Q: What does r2SCAN+rVV10 give for the etch step (*Ge)GeH3 + HCl(g) → *GeH + GeH3Cl(g) (HCl breaking the last Ge-Ge back bond) on Ge(111) with a monolayer of H (one on each outermost Ge atom) (computational cell spanning 1.25 nm² in the surface plane) (remark: its k-points omit Γ, so the gap may be too wide)?
A: The energy of the highest occupied state of the initial slab, referenced to vacuum is -4.68 eV, the E_LUMO − E_vac of the slab before reaction is -3.19 eV and the vacuum-aligned highest occupied level of the product slab, free of gaseous products is -4.69 eV.

Q: What does r2SCAN+rVV10 give for the reaction (O)2Zr(NMe2)2* + H2O → (O)2Zr(NMe2)(OH)* + HNMe2 (co-reactant's ligand exchange; following O-H* + Zr(NMe2)4 → O-Zr(NMe2)3* + HNMe2 and then O-H* + O-Zr(NMe2)3* → (O)2Zr(NMe2)2* + HNMe2; the grafted Zr is bonded to two O and one OH of the surface) on a-SiO2 (4.1 OH/nm²) (calculated in a cell of 1.45 square nanometers) (remark: one patch of a glass that a learned potential made)?
A: The energy of the slab's highest occupied state with respect to vacuum prior to reaction is -5.49 eV, the vacuum-referenced LUMO level of the slab prior to the reaction is -1.26 eV and the change in outward dipole moment per cell from the initial surface to the transition state is -0.34 e Å.